SiH2OC(CH3)(CHC(CH3)(O))(a) → SiHOC(CH3)(CHC(CH3)(O))(a) + H(a) on iridium(100)
functional: optB88-vdW//rev-vdW-DF2
remark: not checked against measurements
reaction energy at infinite separation of the adsorbed species: -1.06 eV

the reaction Rh(CH2CHCH2)2* → Rh(CH2CHCH2)* + CH2CHCH2* on Rh(100)
functional: optB88-vdW//rev-vdW-DF2
remark: this method puts whole depositions too far uphill
reaction energy at infinite separation of the adsorbed species: -0.14 eV

reaction dmap* → CH3N(CH3)CH2C(CH3)O* + H* on Al-terminated NiAl(100), dmap: 1-dimethylamino-2-propoxide
functional: optB88-vdW//rev-vdW-DF2
remark: not checked against measurements
reaction energy at infinite separation of the adsorbed species: -0.35 eV

reaction Ni(cyclo[C(CHCH3)CHCHCHCH])(EtCp)* → Ni(EtCp)* + cyclo[C(CHCH3)CHCHCHCH]* on Al-terminated Ni2Al3(10-11)
functional: rev-vdW-DF2
remark: this method puts whole depositions too far uphill
reaction energy at infinite separation of the adsorbed species: -0.95 eV

the reaction Al(CH3)3Cl* → Al(CH3)2Cl* + CH3* on Al/Cu-terminated θ-CuAl2(101)
functional: RPBE//rev-vdW-DF2
remark: this method puts whole depositions too far uphill
reaction energy at infinite separation of the adsorbed species: -0.64 eV

amorphous SiO2 (densified), reaction Si-O + H2 → Si-H + H-O of one molecule with one Si-O bond, at one 1.61 Å bond picked as typical, with the attacked Si bonded to 4 O, and the leaving O to 2 Si at an angle of 142° to the bond
functional: r2SCAN+rVV10
remark: this method missed its lab check on reaction energies; the glass is a bond-switching model
ΔEr with respect to the isolated gas molecule and the empty glass host (exothermic if < 0): 1.74 eV

breakdown of Al(C2H5)2 already adsorbed on Al/Ru-terminated RuAl(110) into Al(C2H5)* and C2H5*
functional: r2SCAN+rVV10//rev-vdW-DF2
remark: this method puts whole depositions too far uphill; the slab's lower magnetic state isn't used
reaction energy at infinite separation of the adsorbed species: -0.44 eV